First-principles data

Task: estimate the RPBE//rev-vdW-DF2 result for SiH3I* → SiH3* + I* on Si-terminated TiSi(210) (b < c < a) (remark: it probably has a faster way to split).
Answer: activation barrier relative to the adsorbed reactant 0.03 eV and transition-state energy relative to the gas-phase reactant -0.72 eV

Q: What does RPBE//rev-vdW-DF2 give for the reaction cyclo[C(CHCH3)CHCHCHCHCH]* → cyclo[C(CHCH2)CHCHCHCHCH]* + H* on Ru(0001) precovered with 2.0 CN per nm² (lateral cell area: 1.02 nm²)?
A: The activation barrier relative to the adsorbed reactant is 0.84 eV, the Ea,rev (from separately adsorbed products) is 0.93 eV and the change in transition-state energy from the clean surface, with both energies relative to the gas is -0.02 eV.

Task: estimate the r2SCAN+rVV10//rev-vdW-DF2 result for the decomposition CH3CCHCCH2* → CH2CCHCCH2* + H* over Si-terminated PtSi(011), indexed with b < a < c (remark: the same calculation in rev-vdW-DF2 missed its lab check).
Answer: activation barrier relative to the adsorbed reactant 1.72 eV

Task: estimate the r2SCAN+rVV10//rev-vdW-DF2 result for *CH3N → *CH3 + *N on TaSi2(10-12) (Si-terminated) (remark: the same calculation in rev-vdW-DF2 missed its lab check; the surface itself rearranges).
Answer: activation barrier relative to the adsorbed reactant 1.94 eV

Task: estimate the RPBE//rev-vdW-DF2 result for CH3C(O)2CC(CH2)O(ads) → CH3C(O)O(ads) + CH2C(C)O(ads) on Mo(111).
Answer: activation barrier relative to the adsorbed reactant 0.38 eV

Q: What does r2SCAN+rVV10//rev-vdW-DF2 give for the reaction Ta(N(CH3)2)4(NH)* → Ta(HN(CH3)2)(N(CH3)2)3N* on N-terminated ε-TaN(10-11) (remark: the same calculation in rev-vdW-DF2 missed its lab check)?
A: The activation barrier relative to the adsorbed reactant is 0.76 eV.

Q: What does RPBE//rev-vdW-DF2 give for the reaction RhCl(PF3)2* → RhCl(PF3)* + PF3* on Rh(111) (remark: it probably has a faster way to split)?
A: The activation barrier relative to the adsorbed reactant is 0.08 eV and the transition-state energy relative to the gas-phase reactant is -1.40 eV.

Q: What does r2SCAN+rVV10//rev-vdW-DF2 give for the fragmentation of adsorbed MoF6 into adsorbed MoF5 and one fluorine adatom on the Si-terminated (112) face of tetragonal MoSi2 with silicon predeposited at an areal density of 16.9 atoms/nm² (lateral cell area: 1.24 nm²) (remark: the same calculation in rev-vdW-DF2 missed its lab check on clean surfaces' barriers; the layer rearranges into a lower form than its reference; the layer has a lower arrangement that the search missed; the surface itself rearranges; counts from the reactant's rearranged layer; only an estimate, as no saddle converged; further bonds break past the saddle)?
A: The activation barrier relative to the adsorbed reactant is 0.04 eV.

Q: What does r2SCAN+rVV10//rev-vdW-DF2 give for the reaction Mo(NH2)I4* → Mo(NH)I4* + H* on Mo/N-terminated β-Mo2N(001) (remark: the same calculation in rev-vdW-DF2 missed its lab check)?
A: The activation barrier relative to the adsorbed reactant is 1.33 eV.

Task: estimate the RPBE//rev-vdW-DF2 result for CH3NH* → CH3* + NH* on N/Ti-terminated TiN(100).
Answer: activation barrier relative to the adsorbed reactant 2.53 eV

Q: What does optB88-vdW//rev-vdW-DF2 give for the H-transfer step from adsorbed CHCHCO to the Co(0001) surface, CHCHCO* → CCHCO* + H* (remark: the same calculation in rev-vdW-DF2 missed its lab check)?
A: The activation barrier relative to the adsorbed reactant is 0.58 eV.

Q: What does optB88-vdW//rev-vdW-DF2 give for the conversion of Ti(CH3C(CH3)O) to Ti plus CH3C(CH3)O (all adsorbed) on an Al3Ti(110) slab terminated by Al atoms (remark: the same calculation in rev-vdW-DF2 missed its lab check)?
A: The activation barrier relative to the adsorbed reactant is 1.39 eV.

Task: estimate the r2SCAN+rVV10//rev-vdW-DF2 result for the surface reaction SiHN(C(CH3)(NCH(CH3)2))(CH(CH3)2)(ads) → SiN(C(CH3)(NCH(CH3)2))(CH(CH3)2)(ads) + H(ads) on NiSi2(111) (Si termination) (remark: the same calculation in rev-vdW-DF2 missed its lab check).
Answer: activation barrier relative to the adsorbed reactant 0.40 eV

Task: estimate the rev-vdW-DF2 result for AlH(CH3)(a) → AlH(a) + CH3(a) at the Al-terminated RuAl(100) surface (remark: this method missed its lab check).
Answer: activation barrier relative to the adsorbed reactant 0.44 eV

Q: What does r2SCAN+rVV10//rev-vdW-DF2 give for the reaction TiCpCl3* → TiCpCl2* + Cl* on Si-terminated C49-TiSi2(021) (axes a < c < b) (remark: the same calculation in rev-vdW-DF2 missed its lab check; DFT didn't follow the whole path)?
A: The activation barrier relative to the adsorbed reactant is 0.20 eV and the transition-state energy relative to the gas-phase reactant is -0.54 eV.

Task: estimate the RPBE//rev-vdW-DF2 result for the reaction CH3CH(CH3)NCHCNCH(CH3)CH3* → CH3CH(CH3)NCHC* + CH3CH(CH3)N* on Si-terminated CoSi2(111).
Answer: activation barrier relative to the adsorbed reactant 1.20 eV

Q: What does optB88-vdW//rev-vdW-DF2 give for Al(CH2CHCH2)(a) → Al(a) + CH2CHCH2(a) on the (110) face of IrAl exposing both Al and Ir (remark: the same calculation in rev-vdW-DF2 missed its lab check)?
A: The activation barrier relative to the adsorbed reactant is 0.72 eV.

Q: What does r2SCAN+rVV10//rev-vdW-DF2 give for the reaction CH3C* → CH2C* + H* on Si-terminated ZrSi2(021) (axes c < a < b) (remark: the same calculation in rev-vdW-DF2 missed its lab check)?
A: The activation barrier relative to the adsorbed reactant is 0.92 eV.

Q: What does RPBE//rev-vdW-DF2 give for the reaction CH3C(CH2)CH2* → tmm* + H* on Si-terminated tetragonal WSi2(112) (tmm: trimethylenemethane)?
A: The activation barrier relative to the adsorbed reactant is 0.97 eV.

Q: What does r2SCAN+rVV10//rev-vdW-DF2 give for the reaction ScCl* → Sc* + Cl* on Al/Sc-terminated Al3Sc(111) precovered with 12.1 N per nm² (lateral cell area: 1.16 nm²) (remark: the same calculation in rev-vdW-DF2 missed its lab check on clean surfaces' barriers; the surface itself rearranges; the layer has a lower arrangement that the search missed; the barrier may be too high, as the path starts above the reactants' lowest state; the layer rearranges into a higher form than its reference, and a lower one may exist; may include a further rebuilding of the surface)?
A: The activation barrier relative to the adsorbed reactant is 1.37 eV.

Task: estimate the RPBE//rev-vdW-DF2 result for the reaction PF2* → PF* + F* on Si-terminated IrSi(011) (axes b < a < c).
Answer: activation barrier relative to the adsorbed reactant 0.45 eV

Q: What does r2SCAN+rVV10//rev-vdW-DF2 give for the reaction AlH2(CH3)* → AlH2* + CH3* on Al/Ni-terminated NiAl(110) (remark: the same calculation in rev-vdW-DF2 missed its lab check)?
A: The activation barrier relative to the adsorbed reactant is 0.85 eV and the transition-state energy relative to the gas-phase reactant is -1.71 eV.

Q: What does optB88-vdW//rev-vdW-DF2 give for on Ni(111), the step Ni(cyclo-CCHCHCHCH)(a) → Ni(a) + cyclo-CCHCHCHCH(a) (remark: the same calculation in rev-vdW-DF2 missed its lab check; the saddle has no imaginary mode on a rigid slab)?
A: The activation barrier relative to the adsorbed reactant is 0.79 eV.

Q: What does RPBE//rev-vdW-DF2 give for the O-transfer step from adsorbed CH3CO to the Ir(211) surface, CH3CO* → CH3C* + O*?
A: The activation barrier relative to the adsorbed reactant is 1.58 eV.

Q: What does r2SCAN+rVV10//rev-vdW-DF2 give for splitting of chemisorbed CH3N into adsorbed CH3 and a nitrogen adatom on Al-terminated θ-CuAl2(001) (remark: the same calculation in rev-vdW-DF2 missed its lab check)?
A: The activation barrier relative to the adsorbed reactant is 1.86 eV.

Task: estimate the rev-vdW-DF2 result for CH3CH2CHC(a) → CH3CHCHC(a) + H(a) on CoSi(100)-Co/Si (remark: this method missed its lab check).
Answer: activation barrier relative to the adsorbed reactant 0.52 eV

Q: What does r2SCAN+rVV10//rev-vdW-DF2 give for the reaction Al(N(CH3)2)2* → Al(N(CH3)2)* + N(CH3)2* on Al-terminated γ-TiAl(110) (remark: the same calculation in rev-vdW-DF2 missed its lab check; the slab's lower magnetic state isn't used)?
A: The activation barrier relative to the adsorbed reactant is 1.26 eV.

Q: What does optB88-vdW//rev-vdW-DF2 give for the reaction HCN* → CN* + H* on Hf/N-terminated HfN(100) (remark: the same calculation in rev-vdW-DF2 missed its lab check; the program warned about an electronic state)?
A: The activation barrier relative to the adsorbed reactant is 0.87 eV.

Task: estimate the r2SCAN+rVV10//rev-vdW-DF2 result for Al(N(CH3)2)Cl* decomposition to Al(N(CH3)2)* + Cl* on the aluminum-terminated (110) surface of Al3Ta (remark: the same calculation in rev-vdW-DF2 missed its lab check; the top lies below the separated reactants or products).
Answer: activation barrier relative to the adsorbed reactant 0.85 eV

Q: What does r2SCAN+rVV10//rev-vdW-DF2 give for the splitting of surface-bound SiH2Cl into surface-bound SiHCl and one hydrogen adatom on the nickel/silicon-terminated (010) face of NiSi (b the shortest axis, c the longest) (remark: the same calculation in rev-vdW-DF2 missed its lab check; the barrier may be too low, as DFT didn't follow the whole path)?
A: The activation barrier relative to the adsorbed reactant is 0.26 eV.

Task: estimate the r2SCAN+rVV10//rev-vdW-DF2 result for the reaction SiH3OC(CH3)(CHC(CH3)(O))* → SiH2OC(CH3)(CHC(CH3)(O))* + H* on Pt(111) (remark: the same calculation in rev-vdW-DF2 missed its lab check; a lower, chelated state may have been missed; it probably has a faster way to split; the saddle is mainly another motion than the bond's breaking; the top lies below the separated reactants or products).
Answer: activation barrier relative to the adsorbed reactant -0.02 eV

Task: estimate the RPBE//rev-vdW-DF2 result for Mo(PF3)2(a) → Mo(PF3)(a) + PF3(a) at the Si-terminated Mo3Si(110) surface.
Answer: activation barrier relative to the adsorbed reactant 1.08 eV